Calculated properties

dissociative (e,2e) reaction of gas-phase SiH(OSiH3) leading to neutral SiH and structurally rearranged SiH3O⁺; PBE0-D3(BJ)//ωB97X-D3(BJ) (remark: not checked against measurements); thermochemical threshold at 0 K 11.36 eV
CoHF⁺ formation from gas-phase CoH2F (e⁻ + CoH2F → CoHF⁺ + H + 2e⁻); CCSD(T)//ωB97X-D3(BJ) (remark: not checked against measurements; some of this molecule's thresholds have a large triples correction; a ground state's spin is unsure; a species has a lower, rearranged form); thermochemical threshold at 0 K 11.34 eV
gas-phase ion-pair formation e⁻ + In(NEtMe)2 → In(NEtMe)⁻ + NEtMe⁺ (rearranged) + e⁻; r²SCAN-D4//ωB97X-D3(BJ) (remark: not checked against measurements); thermochemical threshold at 0 K 5.78 eV
the gas-phase dissociative electron attachment e⁻ + Ni(acac)2 → Ni(acac) + acac⁻, acac: acetylacetonato; PBE0-D3(BJ)//ωB97X-D3(BJ) (remark: not checked against measurements; a ground state's spin is unsure); thermochemical threshold at 0 K 1.05 eV
EI fragmentation CH3CHF2 + e⁻ → [CH3]⁺ + CHF2 + 2e⁻ (gas phase), parent molecule: 1,1-difluoroethane; r²SCAN-D4//ωB97X-D3(BJ); thermochemical threshold at 0 K 13.91 eV
the gas-phase dissociative electron attachment e⁻ + Ru(allyl)(CO) → Ru(CO) + allyl⁻; r²SCAN-D4//ωB97X-D3(BJ) (remark: not checked against measurements); thermochemical threshold at 0 K 2.45 eV
gas-phase dissociative ionization e⁻ + HfCl3(NMe2) → HfCl3 + NMe2⁺ + 2 e⁻; PBE0-D3(BJ)//ωB97X-D3(BJ) (remark: not checked against measurements; a ground state's spin is unsure; the ion is taken intact, though it has a lower isomer); thermochemical threshold at 0 K 12.78 eV
the gas-phase dissociative electron attachment e⁻ + TaOBr2 → TaBr2⁻ + O; ωB97M-V//ωB97X-D3(BJ) (remark: not checked against measurements; a ground state's spin is unsure); thermochemical threshold at 0 K 6.17 eV
the gas-phase dissociative electron attachment e⁻ + MoO2Cl(OH) → MoO2(OH) + Cl⁻; B2GP-PLYP-D3(BJ)//ωB97X-D3(BJ) (remark: not checked against measurements); thermochemical threshold at 0 K 0.90 eV
gas-phase EI fragmentation pathway SiCl3(NSi2H6) + e⁻ → SiCl2(NSi2H6) + Cl⁺ + 2e⁻; PBE0-D3(BJ)//ωB97X-D3(BJ) (remark: not checked against measurements); thermochemical threshold at 0 K 17.65 eV
MoBr2⁺ + CO + 2e⁻ channel in electron ionization of gas-phase MoBr2(CO); B2GP-PLYP-D3(BJ)//ωB97X-D3(BJ) (remark: not checked against measurements); thermochemical threshold at 0 K 9.44 eV
EI fragmentation As(SiH3)2 + e⁻ → [SiH3]⁺ + As(SiH3) + 2e⁻ (gas phase); r²SCAN-D4//ωB97X-D3(BJ) (remark: not checked against measurements); thermochemical threshold at 0 K 10.93 eV
gas-phase dissociative ionization e⁻ + SiCl3(Me-amd) → SiCl2(Me-amd)⁺ + Cl + 2 e⁻, Me-amd: N,N'-dimethylacetamidinato; B2GP-PLYP-D3(BJ)//ωB97X-D3(BJ) (remark: not checked against measurements); thermochemical threshold at 0 K 9.37 eV
gas-phase dissociative electron attachment e⁻ + NbO(OMe) → Nb(OMe)⁻ + O; B2GP-PLYP-D3(BJ)//ωB97X-D3(BJ) (remark: not checked against measurements); thermochemical threshold at 0 K 7.13 eV
electron-attachment-induced fragmentation of vapor-phase VOF into VF⁻ and neutral O; B2GP-PLYP-D3(BJ)//ωB97X-D3(BJ) (remark: not checked against measurements); thermochemical threshold at 0 K 5.73 eV
the gas-phase ion-pair formation e⁻ + Ir(OH)3 → Ir(OH)2⁺ + OH⁻ + e⁻; ωB97M-V//ωB97X-D3(BJ) (remark: not checked against measurements; includes a large, rough spin-orbit shift); thermochemical threshold at 0 K 10.08 eV